First-principles data

The Pt(Mg) defect in rock-salt MgO (charge 0, spin 1, about Oh symmetry, nucleus: Mg with 6 O at 2.02 to 2.11 Å, 4.25 Å from the atom with the most spin, mean of 6 alike) was studied in DD-PBE0 on HSE06 geometries (remark: the isotropic part lacks core polarization), where its isotropic ²⁵Mg hyperfine coupling a equals -2.13 MHz and its axial ²⁵Mg hyperfine coupling b (A∥ = a + 2b) equals -0.25 MHz. A Mg(Al)-Zn(Al) pair in α-Al2O3 (charge 0, spin 1, about C1 symmetry, nucleus: Mg with 6 O at 1.93 to 2.07 Å, part of the defect, 1.99 Å from the atom with the most spin) was studied in PBEsol on HSE06 geometries (remark: the isotropic part lacks core polarization), where its isotropic ²⁵Mg hyperfine coupling a equals 1.28 MHz and its axial ²⁵Mg hyperfine coupling b (A∥ = a + 2b) equals 0.10 MHz.